Calculations on monoclinic (P21/c) ZrO2 with Al on 12.5% of the cation sites and Mo on 6.25% of the cation sites (stress-free, one quasi-random Zr26Al4Mo2O64 cell) with r2SCAN+rVV10 (remark: the monoclinic phase is strongly distorted) yield a mean bond length of Mo of 1.885 Å.